{"compound": "monoclinic ordered CdSnP0.5As1.5", "space_group": "C2", "method": "r2SCAN", "average volume per atom [Å^3/atom]": 27.6}
{"compound": "cubic MnIr2Ga", "space_group": "Fm-3m", "method": "LDA", "electronic DOS in a window of about ±0.2 eV centered on the Fermi energy [states/eV per atom]": 0.636, "Fermi-surface average of vF [10⁵ m/s]": 2.602, "spin polarization near the Fermi level [%]": 95.07, "maximum local spin moment [μB]": 3.273}
{"compound": "tetragonal La2PtAu", "space_group": "P4/mmm", "method": "HSE06", "remark": "without LO-TO splitting", "top zone-centre optical mode [cm⁻¹]": 133}
{"compound": "trigonal Pb3S2Te", "space_group": "P-3m1", "method": "PBEsol", "unit-cell edge length a [angstrom]": 4.299, "c [angstrom]": 10.53, "mass density [g/cc]": 8.012, "average nearest-neighbor distance [angstrom]": 3.005}
{"compound": "tetragonal ordered Mg0.75Cd0.125Zn0.125S", "space_group": "P4/mmm", "method": "r2SCAN+D4", "orientationally averaged effective hole mass (harmonic average) [mₑ]": 0.423}
{"compound": "orthorhombic InGa3Al2N6", "space_group": "Pmm2", "method": "PET-OMAD-S (machine-learned potential)", "Hill shear modulus [GPa]": 90.68, "E_Hill [GPa]": 231.9, "ν_VRH": 0.279, "Vickers hardness (empirical model) [GPa]": 13.69, "longitudinal wave velocity of the polycrystalline aggregate [km/s]": 7.349, "vt (polycrystal) [km/s]": 4.071}
{"compound": "orthorhombic ordered Mg0.2Hg0.8Se0.2Te0.8", "space_group": "Imm2", "system": "at 4 GPa", "method": "GAM", "remark": "without LO-TO splitting", "top zone-centre optical mode [cm⁻¹]": 270}
{"compound": "hexagonal La2Ni3Ge", "space_group": "P-6m2", "system": "+1% biaxial strain in the (0001) plane", "method": "HSE06", "frequency of the lowest Γ-point optical mode (negative values denote imaginary frequencies) [cm⁻¹]": 70.60}